At the harmonic transition-state theory on optB88-vdW//rev-vdW-DF2 level, the reaction Ti(CH3)2Cp2* → Ti(cyclo[CCHCHCHCH])(CH3)2(Cp)* + H* on Si-terminated C54-TiSi2(111) precovered with 8.8 Cl per nm² (cell cross-section 1.82 nm^2) (remark: the same calculation in rev-vdW-DF2 missed its lab check on clean surfaces' barriers; the barrier may be far too high, as the path may not begin at the reactant's lowest pose; the surface itself rearranges; counts from the reactant's rearranged layer; the top may be too high, as its layer is in a higher form than the reactant's; may include a further rebuilding of the surface; may be too fast, as any rise to the separated fragments isn't counted) shows a log10(reaction probability per collision from the gas) at 300 °C, site blocking by the layer ignored of -21.2.
According to HSE06, N on O's site next to Zr on Ga's site in β-Ga2O3 (C2/m) (in its lowest form at each charge) (remark: the pair may not be bound; the supercell may bias an open shell's anisotropy; not checked against measurements) has a lowest principal elastic dipole moment at charge +1 and E_F = E_v (positive sign: defect expands the lattice) of 7.8 eV, an intermediate principal value of the elastic dipole tensor (positive = expansive) for charge state +1, Fermi level at the VBM of 12.4 eV and a largest principal value of the elastic dipole tensor in charge state +1 with the Fermi level at the VBM (positive for lattice expansion) of 14.7 eV.
At the HSE06 ΔSCF on r2SCAN+rVV10 geometries level, a surface In atom (bonded to 3 As, and to C of the adsorbate; 0.1 Å below the adsorbate-free surface's top heavy atom) beside the adsorbed product of the step AlMe3 → AlMe2* + Me* on bare InAs(110) (coverage 0.64 per nm²) (remark: its lab check passed, but had no case like this; the product may have lower forms) shows an indium 3d5/2 core-electron binding energy shift (ΔCEBE) from the same level in the substrate of -0.26 eV.
At the r2SCAN ΔSCF on r2SCAN+rVV10 geometries level, an N atom (bonded to N, and to N of the surface) of intact adsorbed N2O on bare AlN(10-10) (coverage 1.08 per nm²) (remark: not checked against measurements) shows a chemical shift ΔE_b of the nitrogen 1s binding energy relative to nitrogen bonded to nitrogen in N2O vapour of -3.61 eV, a N 1s BE shift due to initial-state effects (reference: N attached to one N in an isolated N2O molecule) of -0.67 eV and a final-state part of ΔBE(N 1s) vs. N bonded to N in N2O(g) of -2.94 eV.
At the r2SCAN with semicore states level, an O atom (bonded to 1 In and 3 Zn at 2.00 to 2.08 Å) in amorphous indium zinc oxide with an atomic In:Zn ratio of 1:5 (melt-quench model no. 6, without defects) (remark: such values missed their lab check; a learned potential made the glass) shows a ¹⁷O quadrupolar coupling constant C_Q of -2.44 MHz.
At the LAK on r2SCAN geometries level, an O atom (bonded to 3 Ga at 1.87 to 1.91 Å) in amorphous oxide with a metal composition of In:Ga:Zn = 2:3:1 (melt-quench model no. 3, without defects) (remark: such values missed their lab check; a learned potential made the glass) shows a ¹⁷O quadrupolar coupling constant C_Q of 5.62 MHz.
According to r2SCAN on HSE06 geometries, a Nb dopant on a Zr site next to interstitial H (Nb(Zr)–H(i)) in monoclinic ZrO2 (P21/c, monoclinic) (charge +1, spin 1/2, about C1 symmetry, nucleus: Nb with 7 O at 2.05 to 2.21 Å and 1 H at 2.34 Å, part of the defect and with the most spin) (remark: not checked against measurements) has a ⁹³Nb quadrupolar coupling constant (C_Q) of -77.5 MHz.
At the ωB97M-V//r2SCAN+rVV10 level, the reaction Ga(CH3)3(g) → Ga(CH3)2* + CH3* (dissociative adsorption; Ga(CH3)2 goes to the Bi atom and CH3 to the Ga atom) at two bonded surface atoms (bare Ga and bare Bi) on adsorbate-free GaAs(110) (periodic surface cell, 1.35 nm²) (remark: not checked against measurements) shows an adsorption energy prior to reaction, negative for binding of -0.56 eV and an E_rxn (product vs. separated reactants) of -1.05 eV.